{"compound": "GaAl3O6", "space_group": "R-3", "system": "R-3 order with 50% unlike pairs", "method": "DFT (PBE)", "relative energy E_rel (reference: R3 ordering) [meV/atom]": 3.396}